| Crystal | Space group | System | Method | ΔE_f [eV] |
|---|---|---|---|---|
| Lu2Ir2O7 | Fd-3m | neutral Lu-on-Ir antisite, 44-atom cell, from the pure elements | r²SCAN | -6.45 |